Computed values

crystal; space group; method; remark; E_mix (ref. Ag₂Al and Zn₂Al, both Cmcm) [meV/atom]
Zn₅Ag₃Al₄; #8; HSE; doubtful: the cell and its end members may not have kept one structure; -16.65